[transition-state theory on RPBE with r²SCAN+rVV10's prefactor] isolated Ir adatom at an Zn-alloyed A-type step edge on Ir(111) (Zn in alternate edge sites) (remark: the same calculation in r2SCAN+rVV10 missed its lab check on barriers; the adatom is metastable, as it's lower once it enters or rearranges the surface; the added element's arrangement is assumed; the prefactor is assumed, and may be tenfold off; only a scale, as the barrier is under 3 kT): exchange rate per path for step descent at 250 °C = 2.8e+11 s⁻¹, exchange rate per path for step descent at 400 °C = 4.6e+11 s⁻¹
[transition-state theory on r²SCAN+rVV10] single Al adatom at a square-microfacet (A-type) step on the Cu(111) surface (remark: this method missed its lab check on barriers; the prefactor is assumed, and may be tenfold off; only a scale, as the barrier is under 3 kT): exchange rate per path for step descent at 400 °C = 2.1e+11 s⁻¹
[transition-state theory on PBEsol] a single Rh adatom at a B step (with a triangular microfacet), with Ge in every second site of its edge, of Rh(111) (remark: the same calculation in r2SCAN+rVV10 missed its lab check on barriers; the adatom is metastable, as it's lower once it enters or rearranges the surface; the added element's arrangement is assumed; the prefactor is assumed, and may be tenfold off; only a scale, as the barrier is under 3 kT): exchange rate per path for step descent at 25 °C = 4e+11 s⁻¹, exchange rate per path for step descent at 100 °C = 5.5e+11 s⁻¹, exchange rate per path for step descent at 250 °C = 8.1e+11 s⁻¹, exchange rate per path for step descent at 400 °C = 1e+12 s⁻¹